DFT results

a free-standing (001) film of 6 cation layers cut from monoclinic (P21/c) HfO2, 2×1 cell, bare, doped with 2 Sm for Hf and 1 O vacancy per 53 Å² cell, dopants in the second cation layer by r²SCAN on r²SCAN+rVV10 geometries (remark: not checked against measurements; includes a move of the O vacancy to the surface) -> solution energy (taking up bixbyite Sm2O3 and giving off monoclinic HfO2) 0.503 eV per Sm, change on doping in the vacuum-level step (face near the dopants minus far face) -1.12 eV